{"formula": "K2NiF4-type Rb2MgF4", "sg": "I4/mmm", "xc": "PBE0", "theoretical band gap [eV]": 9.23}
{"formula": "rhombohedral Bi2Cu4S5", "sg": "R-3m, rhombohedral", "xc": "r2SCAN", "theoretical band gap [eV]": 0.05}
{"formula": "tetragonal N2PoTh2", "sg": "I4/mmm, tetragonal", "xc": "HSE06", "theoretical band gap [eV]": 1.97}
{"formula": "Cs3BP2", "sg": "Immm", "xc": "HSE06", "theoretical band gap [eV]": 2.26}
{"formula": "monoclinic AlCl6Fr3", "sg": "C2/m, monoclinic", "xc": "r2SCAN+rVV10", "theoretical band gap [eV]": 4.56}
{"formula": "K3CrS4", "sg": "Fmm2", "xc": "r2SCAN+rVV10", "theoretical band gap [eV]": 0.00}
{"formula": "hexagonal K3SeTe2", "sg": "P-62m, hexagonal", "xc": "HSE06", "theoretical band gap [eV]": 0.98}
{"formula": "rhombohedral AlH6Y", "sg": "R-3m, rhombohedral", "xc": "HSE06", "theoretical band gap [eV]": 3.08}
{"formula": "monoclinic La3SbSe3", "sg": "C2, monoclinic", "xc": "HSEsol", "theoretical band gap [eV]": 0.73}
{"formula": "PdNb2S5", "sg": "Cmcm", "xc": "r2SCAN+rVV10", "theoretical band gap [eV]": 0.06, "measured": "PdNb2S5 (phase not stated): band gap 0 eV (a metal, no gap)"}
{"formula": "orthorhombic Br2Cl4Sn3", "sg": "Amm2, orthorhombic", "xc": "HSE06", "theoretical band gap [eV]": 3.38}
{"formula": "cubic Br6Cs2GaIn", "sg": "Fm-3m, cubic", "xc": "rev-vdW-DF2", "theoretical band gap [eV]": 0.15}